With PBE0-D3(BJ), we obtain for the gas-phase reaction TaCl5(AsH3) → TaCl5 + AsH3 a R(Ta-As_LG) in the reactant, LG = leaving group of 2.816 angstrom, a total Wiberg-Mayer bond order to the dissociating ligand of 0.41, an inverse compliance constant of the breaking bond of 66 N/m, a q_Bader(leaving ligand) in the reactant of 0.17 e and a vertical electronic dissociation energy (unrelaxed fragments) of 93 kJ mol⁻¹.

Calculations on the model's 21 Hf atoms bonded to six O in the amorphous HfO2 in a stack of monolayer WSe2 capped with amorphous HfO2 with PBEsol on HSE06+D3(BJ) geometries (remark: atoms' shifts narrowly missed their lab check; one small model of the interface; the frozen core made Hf's shifts 21% too large in test molecules) yield a mean initial-state Hf 4f BE shift vs. the mean line inside the a-HfO2 of -0.19 eV, a minimum initial-state Hf 4f core-level shift relative to the mean line inside the amorphous HfO2 of -0.69 eV and a maximum initial-state Hf 4f core-level shift relative to the mean line inside the amorphous HfO2 of 0.42 eV.

With r²SCAN + T-matrix, we obtain for a substitutional nickel impurity at the boron site in cubic AsB (net charge: -1, number of unpaired electrons: 2) (remark: not checked against measurements; leaves out scattering by the defect's spin or reorientation) a frequency of resonant phonon scattering of 1.8 THz.

With r²SCAN ΔSCF on r²SCAN+rVV10 geometries, we obtain for a Cl atom (bonded to Al and 2 Ni of the surface) of reacted Si2Cl6 (split into Cl5Si2 (on Ni) and Cl (on Al and Ni)) on clean (110)-oriented NiAl surface (adsorbed at a surface density of 1.08 × 10¹⁴ per cm²) (remark: its lab check passed, but had no case like this; other products may be lower) a binding energy of the Cl 2p3/2 photoemission line (zero at the Fermi level, calibrated using one measured line) of 198.92 eV.

With ωB97M-V//ωB97X-D3(BJ), we obtain for gaseous AlHI (name: hydridoiodoaluminium) an Al 3p weight in the excess-electron MO of the relaxed anion of 36 %, an Al 3s weight in the excess-electron MO of the relaxed anion of 34 %, a H 1s weight in the excess-electron MO of the relaxed anion of 13 %, an I 5p weight in the excess-electron MO of the relaxed anion of 13 %, a proportion of the added electron's orbital lying outside the occupied shells of the free atoms at the optimized anion geometry of 4 % and a root-mean-square radius of the excess electron's orbital at the optimized anion geometry of 2.1 angstrom.

With PBEsol at r²SCAN's lattice, we obtain for a complex of a substitutional carbon impurity at the oxygen site and a substitutional scandium impurity at the hafnium site in orthorhombic HfO2 (Pca2_1) (charge -1, at a 3-fold site of O, C1 symmetry, local vibrational mode: the only one) (remark: its lab check passed, but had no case like this; the structure may be metastable in r2SCAN; may lie within the host's longitudinal optical band) a wave number within the harmonic approximation of 822 1/cm.

Calculations on CsCl-type LuCd (Pm-3m) (r2SCAN structure) with PBEsol + Boltzmann transport with a constant mean free path (remark: not checked against measurements) yield a transverse orbital magnetoresistance Δρ/ρ at Bλ = 100 T nm (averaged over three axes) of 1.6 %, a transverse orbital magnetoresistance Δρ/ρ at Bλ = 1000 T nm (averaged over three axes) of 27 %, a relative resistivity change from orbital motion in a longitudinal magnetic field, averaged over three axes at Bℓ = 100 T nm of 0.36 % and a relative resistivity change from orbital motion in a longitudinal magnetic field, averaged over three axes at Bℓ = 1000 T nm of 5.9 %.

Calculations on a surface Ru atom (bonded to 9 Ru, and to C and Ni of the adsorbate; 0.1 Å above the adsorbate-free surface's top heavy atom; one of 2 alike) beside the adsorbed product of the step Ni(CO)4 → Ni(CO)3* + CO* on bare Ru(0001) (coverage 0.99 per nm²) with RPBE ΔSCF on r²SCAN+rVV10 geometries (remark: its lab check passed, but had no case like this; the product may have lower forms) yield a binding energy of the Ru 3d5/2 photoemission line (zero at the Fermi level, calibrated using one measured line) of 279.91 eV and a ΔBE(Ru 3d5/2) vs. the substrate peak of -0.08 eV.

With DFT (LDA), we obtain for a (110)-oriented rock-salt MgO/BeO superlattice (7 and 1 cation planes in turn, stress-free, space group Pm, pseudocubic axes a ≤ b, single domain at 0 K and fixed strain) (remark: not checked against measurements; r2SCAN+rVV10 misses the rise in permittivity seen in real (Be,Mg)O films) a static relative permittivity εr (lowest principal value) of 8.89, a middle eigenvalue of ε_static of 9.15 and a largest principal component of the total (electronic + ionic) static dielectric tensor of 9.97.

With r²SCAN+rVV10//PBE0-D3(BJ), we obtain for the gas-phase reaction HfCl4 → HfCl3 + Cl (remark: not checked against measurements) a ΔrH(298 K) of 506.1 kJ mol⁻¹.

With r²SCAN+rVV10, we obtain for the TaN/GaN/TaN stack in short circuit ((0001)-oriented wurtzite film, Ta-terminated (111) electrodes) (8 cation planes thick, rock-salt TaN strained to fit the film, single domain, planes counted from the interface that the polarization points away from) (remark: not checked against measurements; an interface reacted) a polar cation–anion off-centring along the film normal in cation layer 1 of 0.62 angstrom, a polar cation–anion off-centring along the film normal in cation layer 2 of 0.63 angstrom, a polar cation–anion off-centring along the film normal in cation layer 3 of 0.63 angstrom, a polar cation–anion off-centring along the film normal in cation layer 4 of 0.63 angstrom, a polar cation–anion off-centring along the film normal in cation layer 5 of 0.63 angstrom and a polar cation–anion off-centring along the film normal in cation layer 6 of 0.63 angstrom.

With optB88-vdW//rev-vdW-DF2, we obtain for an adlayer of (CH3)3CN on Al-terminated Al3Ta(110) (1.86 nm² cell) (remark: not checked against measurements; the surface itself rearranges; at best metastable in rev-vdW-DF2; may be far too high, as forms that rebuild the surface were set aside) an adlayer formation energy per adsorbate at 5.4 nm⁻², from CH4(g), NH3(g) and H2(g) of 3.74 eV.

Calculations on gaseous TiCpH3 (name: (cyclopentadienyl)trihydridotitanium) with ωB97M-V//ωB97X-D3(BJ) (remark: not checked against measurements) yield a vertical IP of 9.72 eV, an adiabatic IP (cation undergoes rearrangement) of 6.69 eV, a vertical electron affinity EA_v of 0.78 eV, an AEA of 1.26 eV and an anion VDE of 1.51 eV.

With r²SCAN+rVV10 with HSE06 band edges, we obtain for W on Ga's site in zinc-blende GaSb (F-43m) (in the growth that favours it most, with chemical potentials relative to the elements of 0 eV for W and -0.42 eV for Ga) (remark: an unsure finite-size correction; the defect may not keep this charge in a larger cell; not checked against measurements) an E_f(q = -2, EF = E_VBM) of 5.52 eV and an E_f(q = -3, EF = E_VBM) of 6.94 eV.

Calculations on the aqueous cleavage of the B-O bond of B(OH)2-OSi(OH)3 (a cluster model of borosilicate glass) by HO2⁻ (keeping its O-O bond) (3 further explicit waters, etchant at 1 mol/L, associative path) with ωB97M-V/SMD//B3LYP-D4 (remark: this method missed its lab check; the change with temperature is unreliable) yield a Gibbs energy of activation at 80 °C taken as the largest increase from the reactants or any preceding minimum of 49.3 kJ mol⁻¹ and a decadic logarithm of the Eyring–Polanyi rate per bond in s⁻¹ at 80 °C with etchant at 1 mol dm⁻³ of 5.6.

With DFT (PBEsol), we obtain for wurtzite AlN containing 8.33 at.% indium relative to total cations ((0001) growth plane, -1% biaxial strain, disorder represented by a single quasi-random Al44In4N48 supercell) (remark: not checked against measurements) an ε⊥^S (static, E ⊥ c) of 8.43 and a static dielectric constant along c at fixed strain of 9.91.